rhombohedral K2SrCdI6 in R3 | r2SCAN+rVV10 | ⟨q_Bader⟩(K): 0.84 e | ⟨q_Bader⟩(Sr): 1.54 e | ⟨q_Bader⟩(Cd): 0.95 e | ⟨q_Bader⟩(I): -0.70 e